DFT results

With HSE06, we obtain for B_C-Cl_C in 4H-SiC (4H polytype, charge +1, spin 1/2, on the hexagonal site of C and the quasi-cubic site of C, about Cs symmetry, nucleus: Si with 4 C at 1.88 to 1.91 Å and 1 Si at 2.61 Å, 2.61 Å from the atom with the most spin) an atomic spin population (Voronoi partitioning) of 0.055 electrons, a local s-channel spin population (PAW-sphere projection) of 0.002 electrons, a p-projected spin magnetization within the atom's PAW sphere of 0.001 electrons and a d contribution to the site's PAW-sphere spin magnetisation of 0.015 electrons.
With PBEsol on HSE06 geometries, we obtain for N_O-Liᵢ in monoclinic HfO₂ (P2₁/c, monoclinic) (charge -1, spin 1/2, on the O site with 4 Hf at a mean 2.20 Å, about C1 symmetry, nucleus: Hf with 7 O at 2.05 to 2.24 Å, 3.41 Å from the atom with the most spin) (remark: this charge is never the stable one) an atomic spin population (Voronoi partitioning) of 0.030 electrons.
Calculations on Au_Si-Crᵢ in diamond cubic Si (Fd-3m, cubic) (charge 0, spin 3/2, about C3v symmetry, nucleus: Si with 4 Si at 2.36 Å, 6.07 Å from the atom with the most spin, mean of 6 alike) with PBEsol on HSE06 geometries (remark: may be spin-contaminated; sensitive to the k-mesh) yield an atomic spin population (Voronoi partitioning) of -0.014 electrons.